DFT results

crystal, symmetry, system, method, remark, result
monoclinic C₃₀H₁₈, P2₁/c, at 4 GPa, MS1, -, calculated smallest direct gap 2.459 eV
monoclinic B₂S₂O₉, C2, -, HSE06+D3, -, volume 10.8 Å³ per atom
rhombohedral CdH₁₂TeO₉, R3, at 1.5 GPa, EV93, -, calculated smallest direct gap 4.924 eV
tetragonal UFe₄Al₈, I4/mmm, -, DFT-HSE06, -, net moment 0.79 μB per atom
InSnO3, P-31m, "-2.4% biaxial strain in the (0001) plane, other dimensions held", mTASK, -, onset of strong absorption (10 per μm) 4.120 eV; reflectance at 589 nm 9.295 %; refractive index at 589 nm 1.877; extinction coefficient at 589 nm 0.000; refractive index at 193 nm 1.874; extinction coefficient at 193 nm 0.644
C10H34N4Li2O22P4, P-1, -, TASK, -, calculated smallest direct gap 5.193 eV
monoclinic InSb₃S₂Te₄, Pm, +2% biaxial strain in the (001) plane, SevenNet-0+D3(BJ) (machine-learned potential), -, "energy relative to the unstrained cell 3.133 meV/atom; mean in-plane stress, positive in tension 0.857 GPa"
tetragonal TiNb₅Al₂, P4̄m2, -, DFT-PBEsol, -, calculated band gap 0.00 eV
HgZn4S2Te3, R3m, "+1% biaxial strain in the (0001) plane, other dimensions held", DFT-r2SCAN, -, mean distance to the nearest neighbour 2.502 Å; shortest distance from Hg to its first shell of neighbours 2.775 Å; longest distance from Hg to its first shell of neighbours 2.779 Å
HfIr7, Fm-3m, -, PET-OMat-S (machine-learned potential), -, energy of formation -0.39 eV per atom
trigonal Y₃As₂Bi, P3̄m1, -, r2SCAN-L, -, calculated band gap 0.00 eV
tetragonal HgCu₅, P4/mmm, -, PBEsol+D3(BJ), doubtful: it includes the strain energy of another functional's geometry, energy of formation 0.08 eV per atom